Task: estimate the PBEsol+D3 result for the (110) surface of AlN (F$\bar{4}$3m, cubic) (9.3-Å-thick slab) (remark: doubtful: it includes the strain energy of another functional's geometry).
Answer: E$_{surf}$ 2.83 J m⁻²